DFT results

anatase TiO2 with 2 Ti replaced by Ce in a supercell of 8 formula units, single SQS, relaxed to zero stress
functional: PBEsol
remark: the same calculation in r2SCAN+rVV10 missed its lab check; the rutile cell is partly reconstructed; the anatase cell is partly reconstructed; these methods wrongly put other TiO2 phases below rutile
relative energy (rutile = 0): -140.0 meV per formula unit

brookite TiO2 with 1 Al for Ti and 1 F for O in 16 formula units, lowest-energy configuration found, zero stress
functional: r2SCAN+rVV10
remark: this method missed its lab check; these methods wrongly put other TiO2 phases below rutile; the brookite cell's phonons weren't tested
relative energy (rutile = 0): -10.4 meV per formula unit